Computed values

According to DFT (PBE), Ge3Si [R3m] (+3.6% shear strain between [0001] and [11-20]) has an E_strained − E_unstrained of 4.318 meV atom⁻¹ and a shear stress σs of 1.663 GPa.
At the SevenNet-0 (machine-learned potential) level, AuMgPbY [F4̄3m, no. 216] ((001) biaxial strain, ε = +2%) shows an E_strained − E_unstrained of 1.245 meV atom⁻¹ and an average in-plane normal stress (+ tensile, − compressive) of 0.527 GPa.
At the DFT (r2SCAN) level, AgAl₂Cu [P6̄m2, no. 187] ((0001) biaxial strain, ε = -1.5%) (remark: doubtful) shows an E_strained − E_unstrained of 5.254 meV atom⁻¹.
According to MACE-MPA-0+D3(BJ) (machine-learned potential), Cu₈O₃S [P4̄2m, no. 111] (under uniaxial strain of -1% in the [110] direction) has an E_strained − E_unstrained of -0.020 meV atom⁻¹ and a uniaxial stress (tension positive) of 0.347 GPa.
According to DFT (PBEsol), Bi₃Sb [Pm, no. 6] (under uniaxial strain of +1.5% in the [001] direction) has an E_strained − E_unstrained of 1.178 meV atom⁻¹ and a uniaxial stress (tension positive) of 0.815 GPa.
At the DFT (PBE) level, a 2D sheet of BiSb₃Se₂Te₄ (in-plane εxx = εyy = +1%) shows an E_strained − E_unstrained of 1.393 meV atom⁻¹ and an average in-plane stress (tensile positive) of 0.728 N/m.
According to DFT (r2SCAN), KLaO₆Sn₂ [P4/mmm, no. 123] ((001) biaxial strain, ε = +0.8%) has an E_strained − E_unstrained of 1.518 meV atom⁻¹ and an average in-plane normal stress (+ tensile, − compressive) of 2.617 GPa.
At the MACE-MPA-0 (machine-learned potential) level, CuMnSb [I-4m2] (+0.75% biaxial strain in the (110) plane) shows an E_strained − E_unstrained of 0.582 meV atom⁻¹ and an average in-plane normal stress (+ tensile, − compressive) of 0.651 GPa.
According to PET-MAD-S 1.6 (machine-learned potential), WTiO4 [I-4m2] (+1% biaxial strain in the (001) plane) has an E_strained − E_unstrained of 4.094 meV atom⁻¹ and an average in-plane normal stress (+ tensile, − compressive) of 5.755 GPa.
At the PBE+D3(BJ) level, B₄N₃P [R3̄m, no. 166] (applied [11̄00]–[112̄0] shear of +4.5%) shows an E_strained − E_unstrained of 12.75 meV atom⁻¹ and a shear stress σs of 8.237 GPa.
According to MACE-MPA-0+D3(BJ) (machine-learned potential), O₆Si₂Sn [C2, no. 5] (under uniaxial strain of +1% in the [100] direction) has an E_strained − E_unstrained of 0.207 meV atom⁻¹ and a uniaxial stress (tension positive) of 0.480 GPa.
According to PET-OMat-S (machine-learned potential), a 2D sheet of CuI (uniaxial ΔL/L0 = -1.5% along the in-plane direction orthogonal to a shortest lattice vector) has an E_strained − E_unstrained of 0.995 meV atom⁻¹ and an in-plane uniaxial stress (+ tensile, − compressive) of -0.506 N/m.
At the DFT (r2SCAN) level, Zr5CN4 [C2/m] (+3% biaxial strain in the (100) plane, other dimensions held) (remark: doubtful) shows an E_strained − E_unstrained of 38.59 meV atom⁻¹.
According to MACE-MPA-0 (machine-learned potential), CuLiO₄V [Imma, no. 74] ((010) biaxial strain, ε = -1.5%) has an E_strained − E_unstrained of 2.164 meV atom⁻¹ and an average in-plane normal stress (+ tensile, − compressive) of -2.174 GPa.
At the DFT (PBEsol) level, ordered Mg₀.₅Zn₀.₅O [R3m, no. 160] ((0001) biaxial strain, ε = +2.4%) shows an E_strained − E_unstrained of 10.16 meV atom⁻¹ and an average in-plane normal stress (+ tensile, − compressive) of 5.787 GPa.
At the MACE-MPA-0 (machine-learned potential) level, ordered In₁.₅Ga₀.₅O₃ [R3, no. 146] ((0001) biaxial strain, ε = -2.4%) shows an E_strained − E_unstrained of 14.47 meV atom⁻¹ and an average in-plane normal stress (+ tensile, − compressive) of -7.981 GPa.